Simulation summary

According to HSE06, monoclinic BaLaFeHfO₆ [Pc] has a volume of 13 Å³ per atom.